rev-vdW-DF2 predicts that substitutional Nb on the N site (Nb_N) in freestanding monolayer h-BN (remark: the same atoms are lower as another defect; such values missed their lab check) has a (0/+1) donor level above the valence band of 0.97 eV, an ε(+1/0) − E_vac of -5.00 eV, a (-1/0) acceptor level above the valence band of 3.33 eV and an ε(0/-1) − E_vac of -2.65 eV.
r2SCAN+rVV10 gives Al-doped zinc-blende Zn0.67Mg0.33O (12.5% of cation sites) with 6.25% compensating cation vacancies (zero external stress, random alloy modelled by one Zn23Mg16Al6O48 SQS) (remark: not checked against measurements) a cell parameter a of 4.511 Å.
PBEsol gives the band of the Hf-Cl stretch of Cl bonded to Hf (2 modes per cell) at the reacting site after the step HfCl4 → HfCl3* + Cl* on clean Ir(111) (in-plane cell area of 1.0 nm²) (remark: not checked against measurements; the product may have lower forms) an IIR per cell (E ⊥ surface) of 23 km/mol.
r2SCAN predicts that a (01-12)-oriented trigonal Ni2Al3 surface (space group P-3m1, trigonal) (D5₁₃, 15.9 Å slab relaxed in a 1×1 surface cell, cut between planes 1.83 Å apart, Ni and Al outermost on both faces, Al atom 0.31 Å below the top atom) (remark: the indices depend on the axes' setting, which may be turned 180° about c from the usual one) has an outward relaxation relative to the bulk-terminated position of -0.07 Å, a magnitude of the lateral shift from the unrelaxed bulk position of 0.19 Å, a Bader effective charge Q of 1.24 e and a minimum Al-Ni distance of 2.447 Å.
HSE06 ΔSCF on r2SCAN geometries predicts that a Ga atom (with a share of the trapped electrons; neighbours O at 1.91, 1.96 and 2.01 Å; nearest metal In at 2.78 Å; 1.56 Å from the defect) at an O vacancy with one H 2.2 Å away (charge -1; as H on metal; the missing O was bonded to 3 In and 1 Ga; the metals nearest to the vacant site are Ga at 1.6 Å, In at 2.2 Å, In at 2.5 Å, In at 2.5 Å and Ga at 3.4 Å) in a-InGaZnO (In:Ga:Zn = 2:1:2) (remark: not checked against measurements; a learned potential made the glass; it may ionize in a larger cell; metals trap two of the electrons, and in HSE06 such forms are almost never as stable as charge +1; without the cell's charged background, about 0.2 eV higher per unit of positive charge) has a Ga 2p core-level shift (CLS) from the mean Ga binding energy in the pristine film of -0.47 eV.
DD-PBE0 on HSE06 geometries gives the carbon–boron complex (C_N–B_Al) in wurtzite aluminum nitride (charge +2, spin 1/2, about Cs symmetry, nucleus: Al with 3 N at 1.85 to 1.89 Å and 1 C at 2.33 Å, 2.33 Å from the atom with the most spin, mean of 2 alike) (remark: the isotropic part lacks core polarization) an a_iso(²⁷Al) of 17.0 MHz and a b(²⁷Al) = (A∥ − A_iso)/2 of 7.38 MHz.
ωB97X-D3(BJ) predicts that the TaCl5···CH3C(O)OH reactant complex on the gas-phase protonolysis pathway to Ta(CH3C(O)O)Cl4 + HCl (singlet spin state) has a Ta–Cl separation for the bond that undergoes scission in the reaction of 2.41 Å, a Mayer bond index of the Ta-Cl bond that the reaction cleaves of 0.88, a H–O separation for the bond that undergoes scission in the reaction of 0.99 Å, a Mayer bond index of the H-O bond that the reaction cleaves of 0.87, a separation of the tantalum and oxygen atoms between which the reaction forms a bond of 2.17 Å and a Mayer bond order for the tantalum–oxygen bond established in the course of the reaction of 0.45.
r2SCAN predicts that the vacancy–titanium complex (Vac_Ga–Ti_Ga) in beta-gallia (charge -2, on the Ga site with 4 O at 1.84 to 1.87 Å, atom: O with 3 Ga at 1.89 to 1.94 Å, 2.0 Å from the defect) has a QTAIM atomic charge of O in the ground state of -1.27 e and a Δq_Bader(O) relative to the pristine bulk of 0.04 e.
r2SCAN molecular dynamics gives the recoil ejection of AlBr from the surface of initially bare Al(110), then modified (added Br: 1.1 per nm²) (kick along the outward normal to the group AlBr as a whole, which has 7 Al-Al bonds to the surface and whose Al lies 2.32 Å below the highest atom, 0.90 nm² cell at 0 K) (remark: this method missed its lab check on differences between elements' cohesive energies; the threshold for a recoil of one of its atoms alone could be quite different) a recoil energy at the ejection threshold of 2.69 eV and a ratio of threshold recoil energy to frozen-atom removal energy of 1.10.
HSE06 on r2SCAN geometries predicts that an O atom (bonded to 2 Ga and 1 Zn; 3.91 Å from the defect) at interstitial H (charge -1; as a hydroxyl; nearest metals Zn at 2.5 Å, In at 2.5 Å, Zn at 2.5 Å, In at 2.6 Å and Zn at 2.6 Å) in amorphous phase of InGaZnO4 (3 K/ps quench) (remark: such values missed their lab check; a learned potential made the glass; it may ionize in a larger cell; metals trap two of the electrons, and in HSE06 such forms are almost never as stable as charge +1; includes a lasting rearrangement of the glass; the sign means little, as η is near 1) has a ¹⁷O quadrupolar coupling constant C_Q of 5.09 MHz.
ωB97X-D3(BJ) predicts that the gas-phase reaction TaH3Cl2 + H2 → TaH4Cl + HCl has a length of the newly formed Ta–H bond in the first product of 1.76 Å, a Mayer bond order (MBO) of the newly formed Ta–H bond in the first product of 0.97, a q_Hirshfeld(Ta) in product 1 of 0.59 e, a new H–Cl bond length in the second product of 1.28 Å and a Mayer bond order of the new H-Cl bond in the second product of 0.99.
HSE06 on r2SCAN geometries predicts that interstitial V at the Lomer edge dislocation in Si (space group Fd-3m) (Burgers vector 1/2⟨110⟩, line along ⟨110⟩, glide plane (001), core structure: 5/7 ring, one defect per 15.4 Å of line) (remark: the same calculation in r2SCAN missed its lab check; may be much too strong, as the cell's other dislocations add to the shear; the clean core has a lower form, which was corrected for; the crystal between the cell's cores is strongly sheared) has a defect–dislocation binding energy at midgap EF, q = 0 at the core and q = +1 in the bulk, positive for attraction of 0.32 eV, a defect–dislocation binding energy for q = +2, positive for attraction of 0.34 eV, a defect–dislocation binding energy for q = +1, positive for attraction of 0.17 eV and a defect–dislocation binding energy for q = 0, positive for attraction of 0.75 eV.
r2SCAN on HSE06 geometries gives the vacancy–silicon complex (Vac_Ge–Si_Ge) in tetragonal germanium oxide (charge -3, spin 1/2, about C1 symmetry, nucleus: O with 1 Si at 1.80 Å and 1 Ge at 1.93 Å, with the most spin) (remark: the sign means little, as η is near 1) an e²qQ/h for ¹⁷O of -11.5 MHz.
PBEsol on HSE06 geometries predicts that Zn on C's site in C (space group Fd-3m) (charge +1, spin 3/2, about Td symmetry, nucleus: C with 4 C at 1.54 to 1.55 Å, 2.54 Å from the atom with the most spin, mean of 12 alike) has an A_iso(¹³C) of 1.30 MHz, an anisotropic ¹³C HFC A_aniso (A∥ = A_iso + 2A_aniso) of -0.32 MHz and a Voronoi atomic spin population ρ of 0.011 electrons.
rev-vdW-DF2 predicts that the reaction HCOOH* → HCOO* + H* on Ru(10-15) precovered with 0.6 cymene per nm² (1.69 nm² cell, cymene: p-cymene) (remark: this method missed its lab check on clean surfaces' barriers; the search may have missed a lower arrangement of the layer; any barrier to entering the layer is left out) has a transition-state level on the energy profile, with the gas-phase reactant as zero of -0.84 eV.
binary-encounter-Bethe (BEB) theory on G0W0 levels//ωB97X-D3(BJ) predicts that gaseous SiH(NHtBu)2 (name: bis(tert-butylamido)hydridosilicon) (remark: not checked against measurements) has a 8 eV total electron ionisation (EI) cross-section of 0.183 Å², a 10 eV total electron ionisation (EI) cross-section of 0.762 Å², a 12 eV total electron ionisation (EI) cross-section of 1.71 Å², a 15 eV total electron ionisation (EI) cross-section of 4.95 Å², a 20 eV total electron ionisation (EI) cross-section of 12.4 Å² and a 30 eV total electron ionisation (EI) cross-section of 22.9 Å².